Calculated properties

According to HSE06, VW2GeSi5 (I4mm) (remark: doubtful: it includes the strain energy of another functional's geometry) has an E_form of -0.34 eV/atom.
At the SevenNet-0 (machine-learned potential) level, a neutral Pd vacancy (site 1 of 5) in TiPd14Sn (P4/mmm) (32-atom cell, from the pure elements) shows a formation energy E_f of 1.21 eV.
According to HSE06, gallium at the zinc position in ZnAg3Sr2 (No. 69) (1 out of 6) has a N(E) within ~0.4 eV of E_F of 0.463 states/eV per atom.
At the mBEEF level, Hg3Pd6Mg3LaSr2 (No. 22) shows a N(E) within ~0.4 eV of E_F of 0.403 states/eV per atom.
At the PBEsol level, Al3In2P3S3 (No. 25) shows an average volume per atom of 22.9 A^3/atom.
At the LDA+U level, a neutral copper vacancy defect in CuK4RbO2Se (No. 123) (36-atom host supercell) shows a cell spin magnetic moment of 1 μB and a maximum local spin moment of 0.382 μB.
At the PBEsol level, EuCaPBr (No. 10) shows a net spin moment of 1.74 μ_B/atom.
At the HSE06 level, a neutral In vacancy (site 3 of 3) in In5P3Sb2 (C2) (40-atom cell, from the pure elements) (remark: doubtful: it includes the strain energy of another functional's geometry) shows a formation energy E_f of 4.31 eV.
At the r2SCAN level, the (101) surface of SrScAs (P4/nmm) (11.6 Å film) shows a WF of 3.42 eV.
At the HSE12s level, BiIn4 (001) (No. 12) (11.0 Å slab) shows a calculated band gap of 0.00 eV.
At the r2SCAN level, Te substituting for N in Al6C3N2 (R-3m) (1 in 8) (remark: doubtful: the k-mesh, or the interpolation on it, may be too coarse) shows an average distance from the impurity site to the 4 nearest atoms of 2.426 Å.
According to PBEsol, TaSi2C3 (100) (No. 119) (6.3 Å slab) has an ionization potential (IP) of 4.33 eV.
At the AM05 level, a neutral indium vacancy defect (site 3 of 3) in AlIn6Sb7 (No. 44) (supercell size: 28 atoms, reference: pure elements) (remark: doubtful: it includes the strain energy of another functional's geometry) shows a formation energy E_f of 2.41 eV.
At the WC level, InAg3 (001) (No. 59) (15.3 Å slab) shows a calculated band gap of 0.00 eV.
According to r2SCAN, Ag5ScY4 (110) (No. 123) (9.9 Å slab) has a ⟨d_NN⟩ of 2.957 Å, a film thickness t from the outermost nuclear positions of 7.748 Å and a min. internuclear distance of 2.817 Å.
At the PBEsol level, InCo2Hf2 (No. 127) (remark: without LO-TO splitting) shows a highest phonon wavenumber at q = 0 (without LO–TO splitting) of 231 cm^-1.
At the HISS level, Cd3S2Te (No. 43) shows a calculated largest E_g near the Fermi energy of 2.016 eV and a calculated gap between the highest occupied and lowest unoccupied levels of 2.016 eV.
According to r2SCAN, Al8CuRh2 (010) (No. 12) (6.8 Å slab) has a γ_surf of 1.18 J m-2.
According to r2SCAN, ScAuGa (P63/mmc) has a N(E) within ~0.2 eV of E_F of 0.509 states/eV per atom.
At the r2SCAN level, In4AuNi2 (10-11) (No. 166) (7.2 Å slab) shows a N(E) within ~0.2 eV of E_F of 0.557 states/eV per atom.
At the HSE06 level, BiCuCa (10-10) (No. 186) (8.0 Å slab) shows an ionization potential (IP) of 4.25 eV.
At the TM level, antimony at the silicon position (site 2 of 2) in Mg2SrBaSi2 (No. 99) (1 out of 16) (remark: doubtful: it includes the strain energy of another functional's geometry) shows a substitution energy E_sub of -0.99 eV.
At the r2SCAN level, a neutral iron vacancy defect (next to 9 Fe, 1 Mn and 2 Ni) in NiFe4Mn (No. 2) (supercell size: 36 atoms, reference: pure elements) (remark: doubtful: it includes the strain energy of another functional's geometry) shows a formation energy E_f of 0.68 eV.
At the vdW-DF2 level, Au2Ti (101) (No. 139) (9.5 Å slab) shows a calculated band gap of 0.00 eV.